At the r²SCAN level, CoTiZr4 (space group P4/mcc, No. 124) shows a width of the photon-energy range with hyperbolic dispersion of 0.00 eV and an interband ε2 averaged over 800–2500 nm of 59.
According to r2SCAN shifted to the HSE06 gap with spin–orbit coupling, CsSrI3 (space group Cmcm) has a direct absorption onset at α = 1 μm⁻¹ of 4.89 eV, a theoretical absorption edge offset above Eg of 0.42 eV, a direct absorption onset at α = 10 μm⁻¹ of 5.47 eV, an α_direct at λ = 589 nm of 0.00 per μm and a theoretical maximum power conversion efficiency of a 0.5 μm thick solar cell from direct absorption of 0.0 %.
At the r²SCAN level, As3Cd2NaZn2 (space group R-3m, No. 166) shows a CBM effective mass of 0.05 m_e.
At the r²SCAN level, Cs3Ca2PbF9 (space group P-3m1) shows a number of electrons in occupied 5p states per Cs atom of 5.9, a centre of gravity of the occupied Cs 5p states with respect to the top of the valence band of -6.16 eV, a number of electrons in occupied 6s states per Pb atom of 1.9, a centre of gravity of the occupied Pb 6s states with respect to the top of the valence band of -4.25 eV, a number of electrons in occupied 6p states per Pb atom of 0.7 and a centre of gravity of the occupied Pb 6p states with respect to the top of the valence band of -3.37 eV.
According to r²SCAN, RbCuPu2S4 (space group Cmcm) has a Bader volume averaged over Rb sites of 26.2 Å^3, a Bader volume averaged over Cu sites of 13.7 Å^3, a Bader volume averaged over Pu sites of 20.7 Å^3 and a Bader volume averaged over S sites of 28.9 Å^3.
At the r²SCAN level, BaCuLa2O5 (space group I4/mcm, No. 140) shows a hole eff. mass (ab plane) of 5.2 m_e and a c-axis hole mass mh,c of 2.7 m_e.
At the r2SCAN+rVV10 shifted to the HSE06 gap level, NaPRb2 (space group P63/mmc, No. 194) shows a refractive index extrapolated to infinite wavelength of 2.49, an optical permittivity ε_opt of 6.19, an index of refraction at 589 nm of 3.30, a Δn (long-wavelength limit) of 0.041, a birefringence at 589 nm of 0.261 and a direct absorption onset at α = 1 μm⁻¹ of 1.16 eV.
According to r2SCAN+rVV10, CsPtS2 (space group Cmcm, No. 63) has a number of electrons in occupied 5p states per Cs atom of 6.0, a centre of gravity of the occupied Cs 5p states with respect to the top of the valence band of -8.17 eV, a number of electrons in occupied 5d states per Pt atom of 8.4, a centre of gravity of the occupied Pt 5d states with respect to the top of the valence band of -3.02 eV, a number of electrons in occupied 3p states per S atom of 4.7 and a centre of gravity of the occupied S 3p states with respect to the top of the valence band of -2.68 eV.